Calculated properties

beta-tin(II) selenide (space group Cmcm), +1.5% biaxial strain parallel to (001) by r2SCAN → mean electron mass 0.20 electron masses
wurtzite boron monophosphide (space group P6₃mc), under +4.5% shear between [1-100] and [11-20] by LDA → mean electron mass 0.32 electron masses [experiment: unstrained BP (zincblende, F-43m): electron mass 0.67 m_e (300 K)]
PbBiAsS₅ (space group P-1) by PBEsol (remark: doubtful) → mean electron mass 0.52 electron masses
C₃H₁₂AlN (space group R3m), ε_biax = +3.6% in the (11-20) plane, all other strains zero by r2SCAN → mean electron mass 1.59 electron masses
PbSrAsBr (space group R3m) by rev-vdW-DF2 → mean electron mass 0.26 electron masses
WMo₃S₇Te (space group Pm) by GFN1-xTB (tight binding) (remark: doubtful: it relaxed to a cell whose proportions differ from the given one's by over 8%) → mean electron mass 0.89 electron masses
ZnCdTe₂ (space group P-4m2), uniaxial strain ε = +1.5% along [110] by r2SCAN-L → mean electron mass 0.10 electron masses
xenon (space group Im-3m) by MGGAC → mean electron mass 0.48 electron masses